Simulation summary

compound  system  theory  remark  standard Gibbs free energy change at 25 °C [kJ/mol]
the aqueous conversion of [Mn(C4H4O6)(H2O)3] (octahedral, sextet, ligand bound by 1 alcohol OH and 2 carboxyl O, protonated at alcohol O and coordinated alcohol O) to [Mn(C4H4O6)(H2O)5] (octahedral, sextet, ligand bound by 1 carboxyl O, protonated at alcohol O ×2)  balanced by liquid water; ligand, in any protonation state: L-tartrate  ωB97M-V/SMD//B3LYP-D4 with no outer waters  not checked against measurements  18.2
aqueous conversion of [Zn(CH3O3S)(H2O)5]⁺ (octahedral, singlet, ligand bound by 1 sulfuryl O) to [Zn(CH3O3S)(H2O)4]⁺ (trigonal bipyramidal, singlet, ligand bound by 1 sulfuryl O)  balanced by liquid water; ligand, in any protonation state: methanesulfonate  PBE0-D3(BJ)/SMD//B3LYP-D4 with no outer waters  not checked against measurements  6.7
aqueous conversion of [Ru(C6H5O7)(H2O)3] (octahedral, doublet, ligand bound by 1 alcohol O and 2 carboxyl O, protonated at carboxyl O) to [Ru(C6H6O7)(OH)(H2O)3] (octahedral, doublet, ligand bound by 1 alcohol O and 1 carboxyl O, protonated at carboxyl O ×2)  balanced by liquid water; ligand, in any protonation state: citrate  ωB97M-V/SMD//B3LYP-D4 with no outer waters  not checked against measurements  29.8
the aqueous conversion of [Mn(SO4)(H2O)5] (octahedral, sextet, ligand bound by 1 sulfuryl O) to [Mn(SO4)(H2O)4] (trigonal bipyramidal, sextet, ligand bound by 1 sulfuryl O)  balanced by liquid water; ligand, in any protonation state: sulfate  LC-ωPBE-D3(BJ)/SMD//B3LYP-D4 with no outer waters  not checked against measurements  11.9
aqueous conversion of [Cu(C2H8N2)(OH)] (T-shaped, singlet, ligand bound by 2 amine N) to [Cu(C2H8N2)(OH)] (linear, singlet, ligand bound by 1 amine N)  ligand, in any protonation state: ethylenediamine  ωB97M-V/SMD//B3LYP-D4 with 12 explicit outer waters and a learned potential's vibrations  not checked against measurements; unsure by about 10 kJ/mol  10.0
aqueous conversion of [Ge(C3H2O4)(OH)3(H2O)]⁻ (distorted octahedral, singlet, ligand bound by 2 carboxyl O) to [Ge(C3H2O4)(OH)3]⁻ (trigonal bipyramidal, singlet, ligand bound by 2 carboxyl O)  balanced by liquid water; ligand, in any protonation state: malonate  LC-ωPBE-D3(BJ)/SMD//B3LYP-D4 with no outer waters  not checked against measurements  -20.4
aqueous conversion of [Ba(NO3)(H2O)8]⁺ (distorted capped square antiprismatic, singlet, ligand bound by 1 O) to [Ba(NO3)(H2O)6]⁺ (dodecahedral, singlet, ligand bound by 2 O)  balanced by liquid water; ligand, in any protonation state: nitrate  r²SCAN-D4/SMD//B3LYP-D4 with no outer waters  not checked against measurements  -10.0
aqueous conversion of [In(C3H4N2)2(H2O)4]³⁺ (octahedral, singlet, ligand bound by 2 ring N, protonated at ring N ×2) to [In(C3H4N2)2(H2O)5]³⁺ (pentagonal bipyramidal, singlet, ligand bound by 2 ring N, protonated at ring N ×2)  balanced by liquid water; ligand, in any protonation state: imidazole  LC-ωPBE-D3(BJ)/SMD//B3LYP-D4 with no outer waters  not checked against measurements  16.6
aqueous conversion of [Cu(C3H2O4)(OH)(H2O)2]⁻ (square pyramidal, doublet, ligand bound by 2 carboxyl O) to [Cu(C3H2O4)(OH)(H2O)3]⁻ (square pyramidal, doublet, ligand bound by 1 carboxyl O)  balanced by liquid water; ligand, in any protonation state: malonate  ωB97M-V/SMD//B3LYP-D4 with no outer waters  not checked against measurements  29.4
the aqueous conversion of [NbO(C3H2O4)(OH)(H2O)2] (distorted octahedral, singlet, ligand bound by 2 carboxyl O) to [NbO(C3H3O4)(OH)2(H2O)2] (octahedral, singlet, ligand bound by 1 carboxyl O, protonated at carboxyl O)  balanced by liquid water; ligand, in any protonation state: malonate  PBE0-D3(BJ)/SMD//B3LYP-D4 with no outer waters  not checked against measurements  0.6
aqueous conversion of [TaO(C3H2O4)(OH)2(H2O)]⁻ (octahedral, singlet, ligand bound by 2 carboxyl O) to [Ta(C3H2O4)(OH)4]⁻ (octahedral, singlet, ligand bound by 2 carboxyl O)  balanced by liquid water; ligand, in any protonation state: malonate  ωB97M-V/SMD//B3LYP-D4 with 12 explicit outer waters and a learned potential's vibrations  not checked against measurements; unsure by about 10 kJ/mol  2.0
the aqueous conversion of [MnCl2(H2O)4] (octahedral, sextet) to [MnCl2(H2O)2] (tetrahedral, sextet)  balanced by liquid water  LC-ωPBE-D3(BJ)/SMD//B3LYP-D4 with no outer waters  not checked against measurements  -5.9
aqueous conversion of [Ta(O2)3(H2O)2]⁻ (distorted dodecahedral, singlet, ligand bound by 6 O) to [Ta(HO2)(O2)2(OH)(H2O)]⁻ (dodecahedral, singlet, ligand bound by 5 O and 1 OH, protonated at coordinated O)  balanced by liquid water; ligand, in any protonation state: peroxide  PBE0-D3(BJ)/SMD//B3LYP-D4 with no outer waters  not checked against measurements  -0.5
the aqueous conversion of [CrF(H2O)5]⁺ (octahedral, quintet) to [CrF(H2O)3]⁺ (square planar, quintet)  balanced by liquid water  PBE0-D3(BJ)/SMD//B3LYP-D4 with no outer waters  not checked against measurements  -6.0
aqueous conversion of [Mn(C2H4O7P2)(H2O)4]²⁻ (octahedral, sextet, ligand bound by 2 phosphoryl O, protonated at alcohol O) to [Mn(C2H4O7P2)(H2O)3]²⁻ (trigonal bipyramidal, sextet, ligand bound by 2 phosphoryl O, protonated at alcohol O)  balanced by liquid water; ligand, in any protonation state: 1-hydroxyethane-1,1-diphosphonate  ωB97M-V/SMD//B3LYP-D4 with no outer waters  not checked against measurements  9.7
aqueous conversion of [VOF(OH)2] (tetrahedral, singlet) to [VO2F(H2O)3] (octahedral, singlet)  water in the balanced reaction taken as liquid  LC-ωPBE-D3(BJ)/SMD//B3LYP-D4 with no outer waters  not checked against measurements  37.2
aqueous conversion of [MoF3(OH)2(H2O)]⁻ (distorted octahedral, triplet) to [MoOF3(H2O)2]⁻ (octahedral, singlet)  water in the balanced reaction taken as liquid  ωB97M-V/SMD//B3LYP-D4 with no outer waters  not checked against measurements  42.7
aqueous conversion of [TiF5(H2O)]²⁻ (octahedral, doublet) to [TiF5]²⁻ (trigonal bipyramidal, doublet)  water in the balanced reaction taken as liquid  PBE0-D3(BJ)/SMD//B3LYP-D4 with no outer waters  not checked against measurements  -0.4
aqueous conversion of [TaO(C3H7NO2)(OH)3(H2O)] (distorted octahedral, singlet, ligand bound by 1 carboxyl O, protonated at amine N) to [TaO(C3H6NO2)(OH)2(H2O)] (octahedral, singlet, ligand bound by 1 amine N and 1 carboxyl O)  balanced by liquid water; ligand, in any protonation state: L-alaninate  r²SCAN-D4/SMD//B3LYP-D4 with no outer waters  not checked against measurements  -5.6
aqueous conversion of [Ga(HO2)2(H2O)4]⁺ (octahedral, singlet, ligand bound by 2 O, protonated at O ×2) to [Ga(HO2)2(H2O)3]⁺ (trigonal bipyramidal, singlet, ligand bound by 2 O, protonated at O ×2)  balanced by liquid water; ligand, in any protonation state: peroxide  PBE0-D3(BJ)/SMD//B3LYP-D4 with no outer waters  not checked against measurements  11.1
the aqueous conversion of [In(OH)2(H2O)4]⁺ (octahedral, singlet) to [In(OH)2(H2O)3]⁺ (trigonal bipyramidal, singlet)  balanced by liquid water  r²SCAN-D4/SMD//B3LYP-D4 with no outer waters  not checked against measurements  16.2
aqueous conversion of [CeF4(H2O)2]⁻ (distorted octahedral, doublet) to [CeF4(H2O)]⁻ (trigonal bipyramidal, doublet)  water in the balanced reaction taken as liquid  PBE0-D3(BJ)/SMD//B3LYP-D4 with no outer waters  not checked against measurements  -9.2
aqueous conversion of [CoCl2(OH)(H2O)3] (octahedral, singlet) to [CoCl2(OH)(H2O)3] (octahedral, quintet)  -  r²SCAN-D4/SMD//B3LYP-D4 with no outer waters  not checked against measurements; a closed shell was kept, though an open one is lower  -2.2
aqueous conversion of [Ba(C6H5O7)(H2O)5]⁻ (distorted dodecahedral, singlet, ligand bound by 1 alcohol OH and 2 carboxyl O, protonated at coordinated alcohol O) to [Ba(C6H5O7)(H2O)6]⁻ (capped square antiprismatic, singlet, ligand bound by 1 alcohol OH and 2 carboxyl O, protonated at coordinated alcohol O)  balanced by liquid water; ligand, in any protonation state: citrate  LC-ωPBE-D3(BJ)/SMD//B3LYP-D4 with no outer waters  not checked against measurements  20.3
aqueous conversion of [Ti(C6H5O2)(OH)(H2O)4]²⁺ (octahedral, singlet, ligand bound by 1 phenolic O, protonated at phenolic O) to [TiO(C6H6O2)(H2O)4]²⁺ (octahedral, singlet, ligand bound by 1 phenolic OH, protonated at coordinated phenolic O and phenolic O)  balanced by liquid water; ligand, in any protonation state: catecholate  PBE0-D3(BJ)/SMD//B3LYP-D4 with no outer waters  not checked against measurements  21.1
aqueous conversion of [SbF4(H2O)]⁻ (distorted square pyramidal, singlet) to [SbF4]⁻ (seesaw, singlet)  water in the balanced reaction taken as liquid  PBE0-D3(BJ)/SMD//B3LYP-D4 with no outer waters  not checked against measurements  -16.1
aqueous conversion of [FeCl3(OH)]⁻ (tetrahedral, sextet) to [FeCl3(OH)(H2O)]⁻ (trigonal bipyramidal, sextet)  water in the balanced reaction taken as liquid  r²SCAN-D4/SMD//B3LYP-D4 with no outer waters  not checked against measurements  21.1
the aqueous conversion of [Zn(C2H7O7P2)(H2O)4]⁺ (octahedral, singlet, ligand bound by 2 phosphoryl O, protonated at alcohol O and phosphoryl O ×3) to [Zn(C2H7O7P2)(H2O)4]⁺ (octahedral, singlet, ligand bound by 1 alcohol OH and 1 phosphoryl O, protonated at coordinated alcohol O and phosphoryl O ×3)  ligand, in any protonation state: 1-hydroxyethane-1,1-diphosphonate  r²SCAN-D4/SMD//B3LYP-D4 with no outer waters  not checked against measurements  -0.4
aqueous conversion of [TiOF(OH)3]²⁻ (distorted square pyramidal, singlet) to [TiF(OH)5]²⁻ (octahedral, singlet)  water in the balanced reaction taken as liquid  PBE0-D3(BJ)/SMD//B3LYP-D4 with no outer waters  not checked against measurements  26.1
aqueous conversion of [NbO(O2)(OH)3(H2O)]²⁻ (distorted pentagonal bipyramidal, singlet, ligand bound by 2 O) to [Nb(O2)(OH)5]²⁻ (pentagonal bipyramidal, singlet, ligand bound by 2 O)  balanced by liquid water; ligand, in any protonation state: peroxide  ωB97M-V/SMD//B3LYP-D4 with no outer waters  not checked against measurements  3.6